At the PET-OMAD-S (machine-learned potential) level, In₂Se₃S₂ (Cm, no. 8) shows a lowest zone-center optical phonon frequency (negative if imaginary) of 57.06 cm⁻¹.
According to PET-OMAD-S (machine-learned potential), Pd₄AuIn (C2/m, no. 12) has a lowest zone-center optical phonon frequency (negative if imaginary) of 97.35 cm⁻¹.
According to WC, MgCu₂TiTe₄ (I4̄2m, no. 121) has a lowest zone-center optical phonon frequency (negative if imaginary) of 33.10 cm⁻¹.
According to DFT (PBEsol), CoRh (P4/nmm, no. 129) has a lowest zone-center optical phonon frequency (negative if imaginary) of 148.6 cm⁻¹.
At the SevenNet-l3i5 (machine-learned potential) level, MgRu₂CoC (P4/mmm, no. 123) shows a lowest zone-center optical phonon frequency (negative if imaginary) of -101.9 cm⁻¹.
At the PET-OMat-S (machine-learned potential) level, Hg₄Se₂STe (I4̄2m, no. 121) shows a lowest zone-center optical phonon frequency (negative if imaginary) of 19.13 cm⁻¹.
According to DFT (PBEsol), V₃NiN (Pm3̄m, no. 221) has a lowest zone-center optical phonon frequency (negative if imaginary) of 152.0 cm⁻¹.
At the HISS level, Co₄ZnGa₃ (P4/mmm, no. 123) shows a lowest zone-center optical phonon frequency (negative if imaginary) of 108.3 cm⁻¹.
According to MACE-MPA-0 (machine-learned potential), ScNbCo₄ (F4̄3m, no. 216) has a lowest zone-center optical phonon frequency (negative if imaginary) of 97.03 cm⁻¹.
At the MACE-MPA-0 (machine-learned potential) level, BaNdV₂O₅ (P4/mmm, no. 123) shows a lowest zone-center optical phonon frequency (negative if imaginary) of 60.39 cm⁻¹.
According to PET-OMat-S (machine-learned potential), MoCr₄Al (F4̄3m, no. 216) has a lowest zone-center optical phonon frequency (negative if imaginary) of 195.2 cm⁻¹.
At the DFT (PBEsol) level, Cr₄AgZnTe₈ (F4̄3m, no. 216) shows a lowest zone-center optical phonon frequency (negative if imaginary) of 62.73 cm⁻¹.
At the DFT (PBEsol) level, Mg5TeSe4 (Immm) shows a lowest zone-center optical phonon frequency (negative if imaginary) of 58.89 cm⁻¹.
According to PET-OMAD-S (machine-learned potential), Sn₂Ge₅Te₇ (R3̄m, no. 166) has a lowest zone-center optical phonon frequency (negative if imaginary) of -51.84 cm⁻¹.
According to PET-OMat-S (machine-learned potential), Mn₄Co₂GaSi (P4̄m2, no. 115) has a lowest zone-center optical phonon frequency (negative if imaginary) of 147.6 cm⁻¹.
According to SevenNet-l3i5 (machine-learned potential), Mg₃Si₂GeP₆ (C2, no. 5) has a lowest zone-center optical phonon frequency (negative if imaginary) of 83.76 cm⁻¹.
At the PET-OMat-S (machine-learned potential) level, Zr₄Ga₃Al (Pmm2, no. 25) shows a lowest zone-center optical phonon frequency (negative if imaginary) of 60.05 cm⁻¹.
At the SevenNet-0 (machine-learned potential) level, NiPtRu₆ (P4/nmm, no. 129) shows a lowest zone-center optical phonon frequency (negative if imaginary) of -120.3 cm⁻¹.
Experimentally, Sc2O3 (Ia-3) has an electronic permittivity of 4 (square of refractive index) and a refractive index of 1.994 (at 589 nm). According to DFT (PBEsol), Sc2O3 (C2/m) has a lowest zone-center optical phonon frequency (negative if imaginary) of 100.4 cm⁻¹, a mean electronic dielectric constant ε_∞ of 4.692 and a directionally averaged long-wavelength refractive index of 2.166.
At the HSE06 hybrid DFT level, In₂B₂NAs₃ (Amm2, no. 38) (remark: doubtful: it relaxed to a cell whose proportions differ from the given one's by over 8%) shows a lowest zone-center optical phonon frequency (negative if imaginary) of -311.2 cm⁻¹.
According to MACE-MPA-0 (machine-learned potential), Zr₃Rh₃Al₂Ga (Amm2, no. 38) has a lowest zone-center optical phonon frequency (negative if imaginary) of 97.50 cm⁻¹.
At the PET-OMat-S (machine-learned potential) level, Rh₂CoAgAl₄ (R3̄m, no. 166) shows a lowest zone-center optical phonon frequency (negative if imaginary) of 101.6 cm⁻¹.
According to r2SCAN+rVV10, C₁₅Bi₂O₁₅W₃ (P1̄, no. 2) has a lowest zone-center optical phonon frequency (negative if imaginary) of 16.92 cm⁻¹.
According to rVV10, Pt₂SSeTe₂ (R3m, no. 160) has a lowest zone-center optical phonon frequency (negative if imaginary) of -66.52 cm⁻¹.
At the PET-OMat-S (machine-learned potential) level, Ir₇Pd₂ (P3̄1m, no. 162) shows a lowest zone-center optical phonon frequency (negative if imaginary) of 73.85 cm⁻¹.
At the SevenNet-0 (machine-learned potential) level, Lu₃O₈ (P6̄2m, no. 189) shows a lowest zone-center optical phonon frequency (negative if imaginary) of -563.7 cm⁻¹.
At the SevenNet-l3i5 (machine-learned potential) level, SrTaNO₂ (Ima2, no. 46) shows a lowest zone-center optical phonon frequency (negative if imaginary) of -77.56 cm⁻¹.
At the HSE06 hybrid DFT level, MgPd₆Ga (P4/mmm, no. 123) shows a lowest zone-center optical phonon frequency (negative if imaginary) of 86.01 cm⁻¹.
According to PET-OMat-S (machine-learned potential), CaCr₂In₄ (I4/mmm, no. 139) (remark: not the ground state) has a lowest zone-center optical phonon frequency (negative if imaginary) of 37.45 cm⁻¹.
At the MACE-MPA-0 (machine-learned potential) level, FePd (R3̄m, no. 166) shows a lowest zone-center optical phonon frequency (negative if imaginary) of 102.0 cm⁻¹.
According to PET-OMat-S (machine-learned potential), RbRhS₂ (R3̄m, no. 166) has a lowest zone-center optical phonon frequency (negative if imaginary) of 75.31 cm⁻¹.
At the DFT-LDA level, cubic antiperovskite Ba₃SnO shows a lowest zone-center optical phonon frequency (negative if imaginary) of 37.51 cm⁻¹.